formula & case & functional & remark & interatomic distance from In averaged over its first nearest neighbors (1NN) [Å] & length of the shortest bond to indium [Å] & d$_{max}$(In–NN) [Å] & In off-centering distance [Å] & average nearest-neighbor distance of the replaced atom in the undoped crystal [Å] \\
\hline
indium-doped α-Ga$_2$O$_3$, R-3c, with In substituting for 1.56% of the Ga atoms (6.5×10²⁰ /cm³) & periodic array of neutral dopants, at the undoped r2SCAN lattice, site symmetry 3 & r2SCAN & not checked against measurements & 2.127 & 2.052 & 2.201 & 0.08 & 1.999 \\